Crystal & Symmetry & System & Method & Remark & Result & experiment \\
\hline
Co$_3$Rh$_4$Ga & No. 229 & - & DFT-PBE & - & site magnetic moment (max.) 2.11 Bohr magnetons; saturation magnetic polarisation J$_s$ 1.02 T; abs((N_↑ − N_↓)/(N_↑ + N_↓)) at E$_F$ 83 %; energy gain of the FM state over the most stable alternative spin configuration 20 meV per magnetic atom & - \\
LaVO$_2$N & No. 19 & - & DFT-PBEsol & the magnetic order is undecided & magnetic moment 0.00 μB/atom & - \\
Rb2Si2O5 & P21/c & - & r²SCAN+rVV10 & - & magnetic moment 0.00 μB/atom & - \\
KMnO2 & Pmc21 & double counting: following, kelvin: 600 & PBEsol+DMFT at 600 K, paramagnetic & - & energy gap from paramagnetic DMFT 2.4 eV; largest dynamically screened local magnetic moment along a single axis in the paramagnetic phase (DMFT) 3.9 Bohr magnetons; largest equal-time local moment ⟨m_z²⟩^(1/2) from dynamical mean-field theory (DMFT) 4.00 Bohr magnetons & - \\
alpha-mercury(I) molybdate & - & - & DFT-r2SCAN & - & E$_{form}$ -1.39 eV per atom & - \\
Mn$_2$ZnGe & No. 139 & - & DFT-r2SCAN & - & calculated E$_g$ 0.00 eV & - \\
Hf$_3$MnIr$_2$ & No. 65 & - & DFT-r2SCAN & - & mean atomic volume 16.8 Å3/atom & - \\
LaAcNiO$_4$ & No. 36 & - & DFT-r2SCAN & - & E$_{form}$ -2.63 eV per atom & - \\
Rb$_4$CuO$_2$I$_2$ & No. 72 & - & r²SCAN+rVV10 & - & calculated E$_g$ 1.23 eV & - \\
SrSe$_{11}$O$_{23}$ & No. 6 & - & r²SCAN+rVV10 & - & calculated E$_g$ 3.46 eV & - \\
cubic mercury(II) fluoride & - & - & DFT-HSE06 & - & E$_{form}$ -1.49 eV per atom & formation enthalpy = -422.6 kJ/mol (fluorite (C1), 298.15 K) \\
CoFe$_2$TcO$_6$ & No. 146 & - & r²SCAN+U & - & calculated E$_g$ 1.43 eV & - \\
MgBeF$_4$ & No. 63 & - & DFT-HSE06 & - & calculated E$_g$ 9.64 eV & - \\
Ba$_2$CuAuO$_2$ & No. 166 & - & DFT-HSE06 & - & calculated minimum direct band gap 2.62 eV & - \\
Cs$_2$TcBr$_6$ & No. 225 & - & DFT-HSE06 & - & calculated minimum direct band gap 2.73 eV & - \\
RbAuF$_6$ & No. 148 & - & r²SCAN+rVV10 & - & magnetic moment 0.00 μB/atom & - \\